{"compound": "Ba6IrTe2I3", "space_group": "C2/m", "method": "r²SCAN+rVV10", "n(Te 5p) per atom summed over filled states": 5.4, "occupied Te 5p band center relative to the Fermi level [eV]": -3.43, "n(I 5p) per atom summed over filled states": 5.7, "occupied I 5p band center relative to the Fermi level [eV]": -5.28}
{"compound": "Co(ClO4)2", "space_group": "R-3", "method": "r²SCAN+rVV10", "m* of holes parallel to the (001) plane [m_0]": 7.4}
{"compound": "KPdCmO3", "space_group": "C2/m", "method": "r²SCAN shifted to the HSE06 gap", "long-wavelength limit of the optical refractive index n∞": 2.22, "clamped-ion dielectric permittivity ε(∞)": 4.93, "589 nm refractive index": 2.34, "birefringence in the long-wavelength limit": 0.298, "birefringence value (Δn) at λ = 589 nm": 0.402, "photon energy hν at the 1 per micron onset of direct absorption [eV]": 2.59}
{"compound": "C11H10Cl2CuIN2S2", "space_group": "P-1", "method": "r²SCAN+rVV10", "average Bader volume of N [Å3]": 13.1, "average Bader volume of H [Å3]": 6.6, "average Bader volume of Cu [Å3]": 14.1, "average Bader volume of C [Å3]": 10.2, "average Bader volume of S [Å3]": 24.4, "average Bader volume of I [Å3]": 48.7}
{"compound": "Cs3AgHg2Cl8", "space_group": "P-3m1", "method": "hybrid DFT (HSE06)", "calculated band gap [eV]": 2.7}
{"compound": "Mg2PdIn5", "space_group": "Cmcm", "method": "DFT (r2SCAN)", "unscreened Drude plasma energy [eV]": 5.91, "smallest eigenvalue of the unscreened plasma frequency tensor [eV]": 4.36, "energy of the lowest-lying plasmon [eV]": 11.50, "plasmonic quality factor −ε1/ε2 at 633 nm": 1.5, "solar absorptance of an opaque sample [%]": 17, "visible light transmittance of a 10 nm film [%]": 15}
{"compound": "Ca3Mg2Ga", "space_group": "Cmmm", "method": "DFT (r2SCAN)", "imaginary dielectric function ε2 (interband only) at 0.5 eV": 111, "imaginary dielectric function ε2 (interband only) at 0.75 eV": 41, "imaginary dielectric function ε2 (interband only) at 1 eV": 16, "imaginary dielectric function ε2 (interband only) at 1.25 eV": 12, "imaginary dielectric function ε2 (interband only) at 1.5 eV": 14, "imaginary dielectric function ε2 (interband only) at 2 eV": 12}
{"compound": "Zr2Sb", "space_group": "C2/m", "method": "DFT (r2SCAN)", "L*": 77, "a* coordinate in CIELAB color space": -1, "color parameter b*": 2, "colour coordinate C* (CIELAB)": 2}